First-principles data

Compound & Space group & Theory & Calculated Eg [eV] \\
\hline
MnSiO3 & R-3 & GGA-PBEsol & 2.19 \\